Simulation summary

- CH$_3$CH(CH$_3$)NCHCNCH(CH$_3$)CH$_3$ on the Co/Si-terminated CoSi(100) surface at an initial Si adatom coverage of 12.8 nm⁻², 1.56 nm² surface supercell: optB88-vdW//rev-vdW-DF2 (remark: the same calculation in rev-vdW-DF2 missed its lab check on clean surfaces) formation energy (against CH4(g), NH3(g) and H2(g)) 5.66 eV, change in adsorption energy from the clean surface (positive if weaker) 0.23 eV
- SiHCl on the (100) surface of rhodium: RPBE//rev-vdW-DF2 (remark: the same calculation in rev-vdW-DF2 missed its lab check) formation energy (against SiH4(g), HCl(g) and H2(g)) -1.93 eV
- SiH$_3$SiHSiH$_3$ on I-covered, Si-terminated TiSi$_2$(111) (C54 phase, I coverage 5.9 nm⁻²), 1.36 nm² surface supercell: optB88-vdW//rev-vdW-DF2 (remark: the same calculation in rev-vdW-DF2 missed its lab check on clean surfaces; the surface itself rearranges; the layer rearranges into a higher form than its reference, and a lower one may exist; the layer has a lower arrangement that the search missed) formation energy (against SiH4(g) and H2(g)) -0.01 eV, change in adsorption energy from the clean surface (positive if weaker) 0.68 eV
- CHOH on Mo(110) in the presence of preadsorbed acac (2.3 ligands/nm²), 1.75 nm² cell, acac: acetylacetonate: rev-vdW-DF2 (remark: this method missed its lab check on clean surfaces; the layer has a lower arrangement that the search missed) formation energy (against CH4(g), H2O(g) and H2(g)) 1.07 eV